According to HSE06 ΔSCF on r2SCAN+rVV10 geometries, a surface Si atom (bonded to H and 2 Si, and to O of the adsorbate; 1.6 Å below the adsorbate-free surface's top heavy atom) beside reacted N2O (split into N2 (with no bond to the surface) and O (on Si)) on Si(100)-2×1 surface saturated with H–Si–Si–NH2 dimers, all oriented the same way within a row (surface concentration Γ = 0.85 nm⁻²) (remark: other products may be lower) has a Si 2p3/2 BE (vs. E_vac of the adsorbate-free surface, one-point calibration to experiment) of 104.61 eV and a XPS chemical shift of Si 2p3/2 from the substrate component of 1.26 eV.